Relaxed structures from a DFT study of the etch step (*Si)GeH3 + *Ge-H → *Si + *Ge + GeH4(g) (GeH4 leaving, with a neighbour's H; once the site has reacted with 2 H2) on Si0.5Ge0.5(100)-(2×1), with one H on each dimer atom

They can include metastable forms, forms that only their symmetry keeps from distorting, and reference structures, such as a clean host or a free molecule. Many lattices were held, and may come from another functional. Learned potentials proposed many of the starting structures, and made any amorphous part.

A slab (28 Ge, 28 H and 28 Si atoms), relaxed in r2SCAN+rVV10 with the first 32 atoms held:
84
Lattice="11.0667 0 0 0 11.0667 0 0 0 25" pbc="T T F"
H 3.598 0.842 6.015
H 9.121 0.841 6.005
H 4.704 1.916 6.021
H 10.257 1.954 6.036
H 0.807 3.582 6.037
H 6.372 3.599 6.016
H 1.93 4.685 6.029
H 7.483 4.721 6.046
H 9.133 6.326 6.044
H 3.584 6.371 6
H 4.724 7.489 6.036
H 10.237 7.505 6.044
H 0.831 9.102 6.049
H 6.342 9.119 6.042
H 1.928 10.234 6.016
H 7.467 10.225 6.018
Ge 2.767 0 6.959
Ge 8.3 0 6.959
Si 0 2.767 6.959
Ge 5.533 2.767 6.959
Ge 2.767 5.533 6.959
Si 8.3 5.533 6.959
Si 0 8.3 6.959
Si 5.533 8.3 6.959
Si 1.383 1.383 8.343
Ge 6.917 1.383 8.343
Si 4.15 4.15 8.343
Ge 9.683 4.15 8.343
Si 1.383 6.917 8.343
Si 6.917 6.917 8.343
Ge 4.15 9.683 8.343
Ge 9.683 9.683 8.343
Si 2.736 2.775 9.695
Si 0.054 5.52 9.703
Ge 5.524 5.548 9.722
Ge 2.754 8.282 9.748
Si 8.267 8.296 9.667
Si 5.531 11.053 9.724
Ge 0.003 0.051 9.767
Ge 8.331 2.745 9.789
Ge 9.656 6.905 10.99
Ge 4.079 1.318 11.078
Si 1.384 4.134 11.115
Si 6.922 4.17 11.052
Si 1.392 9.698 11.072
Ge 6.929 9.674 11.118
Si 9.725 1.412 11.232
Ge 4.173 6.946 11.238
Ge 5.516 2.793 12.362
Si 8.275 5.538 12.356
Ge 11.014 8.366 12.366
Si 2.719 10.95 12.509
Ge 8.319 0.003 12.604
Si 0.06 2.787 12.563
Ge 2.727 5.504 12.606
Si 5.606 8.335 12.611
Ge 9.644 4.244 13.845
Si 7.002 6.843 13.838
Si 1.426 1.317 13.86
Ge 6.861 1.49 13.905
Ge 1.2 6.947 13.854
Si 9.729 9.644 13.917
Si 4.231 9.747 13.926
Ge 4.225 4.103 13.959
H 1.936 8 14.688
Si 5.056 0.535 15.102
Si 6.085 5.086 15.116
Si 10.501 6.053 15.141
Ge 8.785 7.795 15.137
Ge 3.265 2.201 15.154
Ge 7.801 3.342 15.154
Si 0.045 11.038 15.204
H 3.772 6.896 15.631
Ge 3.979 8.392 15.886
H 10.254 0.837 16.064
H 0.909 10.221 16.103
H 5.415 0.155 16.499
H 5.777 5.482 16.519
H 10.891 5.658 16.525
H 5.371 8.54 16.53
H 2.863 2.538 16.608
H 8.197 2.978 16.602
H 8.341 8.155 16.572
H 2.934 8.89 16.885

A slab (28 Ge, 28 H and 28 Si atoms), relaxed in r2SCAN+rVV10 with the first 32 atoms held:
84
Lattice="11.0667 0 0 0 11.0667 0 0 0 25" pbc="T T F"
H 3.598 0.842 6.015
H 9.121 0.841 6.005
H 4.704 1.916 6.021
H 10.257 1.954 6.036
H 0.807 3.582 6.037
H 6.372 3.599 6.016
H 1.93 4.685 6.029
H 7.483 4.721 6.046
H 9.133 6.326 6.044
H 3.584 6.371 6
H 4.724 7.489 6.036
H 10.237 7.505 6.044
H 0.831 9.102 6.049
H 6.342 9.119 6.042
H 1.928 10.234 6.016
H 7.467 10.225 6.018
Ge 2.767 0 6.959
Ge 8.3 0 6.959
Si 0 2.767 6.959
Ge 5.533 2.767 6.959
Ge 2.767 5.533 6.959
Si 8.3 5.533 6.959
Si 0 8.3 6.959
Si 5.533 8.3 6.959
Si 1.383 1.383 8.343
Ge 6.917 1.383 8.343
Si 4.15 4.15 8.343
Ge 9.683 4.15 8.343
Si 1.383 6.917 8.343
Si 6.917 6.917 8.343
Ge 4.15 9.683 8.343
Ge 9.683 9.683 8.343
Ge 11.042 0.071 9.746
Si 2.727 2.799 9.688
Si 0.053 5.527 9.709
Ge 5.555 5.514 9.718
Ge 2.763 8.269 9.746
Si 8.265 8.295 9.701
Si 5.532 11.048 9.724
Ge 8.329 2.746 9.791
Ge 4.092 1.353 11.037
Ge 9.695 6.919 11.034
Si 1.375 9.723 11.003
Si 1.376 4.152 11.126
Si 6.946 4.155 11.094
Si 9.702 1.416 11.239
Ge 4.19 6.883 11.207
Ge 6.879 9.656 11.163
Ge 5.528 2.755 12.394
Si 8.303 5.548 12.39
Ge 0.044 8.391 12.402
Si 2.703 10.986 12.401
Si 0.048 2.802 12.556
Ge 2.749 5.506 12.632
Ge 8.299 11.053 12.61
Si 5.524 8.272 12.656
Si 1.413 1.311 13.806
Si 3.876 9.531 13.836
Ge 9.719 4.301 13.883
Si 7.009 6.831 13.88
Ge 1.567 7.248 13.924
Si 9.746 9.654 13.9
Ge 6.766 1.357 13.956
Ge 4.227 4.061 13.985
Si 4.848 0.284 15.107
Ge 3.231 2.133 15.146
Si 6.104 5.04 15.131
Si 10.713 6.204 15.123
Ge 8.846 7.802 15.129
Ge 7.814 3.287 15.164
Si 0.044 11.056 15.183
H 10.262 0.88 16.028
H 0.908 10.253 16.096
H 5.805 5.413 16.544
H 10.99 5.778 16.528
H 3.043 6.025 16.458
H 5.24 11.012 16.507
H 2.797 2.46 16.594
H 8.195 2.955 16.627
H 4.64 7.926 16.555
H 8.437 8.174 16.573
Ge 3.507 7.217 17.291
H 2.343 8.182 17.483
H 4.007 6.725 18.645

A slab (27 Ge, 24 H and 28 Si atoms), relaxed in r2SCAN+rVV10 with the first 32 atoms held:
79
Lattice="11.0667 0 0 0 11.0667 0 0 0 25" pbc="T T F"
H 3.598 0.842 6.015
H 9.121 0.841 6.005
H 4.704 1.916 6.021
H 10.257 1.954 6.036
H 0.807 3.582 6.037
H 6.372 3.599 6.016
H 1.93 4.685 6.029
H 7.483 4.721 6.046
H 9.133 6.326 6.044
H 3.584 6.371 6
H 4.724 7.489 6.036
H 10.237 7.505 6.044
H 0.831 9.102 6.049
H 6.342 9.119 6.042
H 1.928 10.234 6.016
H 7.467 10.225 6.018
Ge 2.767 0 6.959
Ge 8.3 0 6.959
Si 0 2.767 6.959
Ge 5.533 2.767 6.959
Ge 2.767 5.533 6.959
Si 8.3 5.533 6.959
Si 0 8.3 6.959
Si 5.533 8.3 6.959
Si 1.383 1.383 8.343
Ge 6.917 1.383 8.343
Si 4.15 4.15 8.343
Ge 9.683 4.15 8.343
Si 1.383 6.917 8.343
Si 6.917 6.917 8.343
Ge 4.15 9.683 8.343
Ge 9.683 9.683 8.343
Ge 11.041 0.071 9.747
Si 2.726 2.799 9.69
Si 0.052 5.528 9.708
Ge 5.555 5.512 9.717
Ge 2.763 8.269 9.745
Si 8.265 8.296 9.703
Si 5.531 11.049 9.723
Ge 8.328 2.746 9.789
Ge 4.091 1.351 11.039
Ge 9.696 6.918 11.036
Si 1.374 9.721 11.002
Si 1.371 4.151 11.124
Si 6.946 4.153 11.093
Si 9.699 1.416 11.239
Ge 4.191 6.883 11.204
Ge 6.879 9.66 11.162
Ge 5.53 2.752 12.393
Si 8.303 5.545 12.389
Ge 0.049 8.39 12.406
Si 2.698 10.984 12.403
Si 0.042 2.801 12.557
Ge 2.745 5.507 12.623
Si 5.526 8.274 12.65
Ge 8.297 11.056 12.614
Si 1.409 1.313 13.806
Si 3.88 9.531 13.836
Ge 9.714 4.301 13.889
Si 7.009 6.833 13.872
Ge 1.574 7.248 13.93
Si 9.749 9.656 13.898
Ge 6.766 1.363 13.966
Ge 4.224 4.062 13.973
Si 4.845 0.289 15.11
Ge 3.229 2.138 15.141
Si 6.084 5.059 15.13
Si 10.712 6.205 15.124
Ge 8.846 7.804 15.121
Ge 7.8 3.303 15.179
Si 0.038 11.064 15.185
H 10.248 0.891 16.018
H 0.899 10.271 16.109
H 5.749 5.463 16.527
H 10.975 5.78 16.531
H 5.232 11.025 16.513
H 2.796 2.464 16.589
H 8.179 2.976 16.644
H 8.439 8.173 16.566
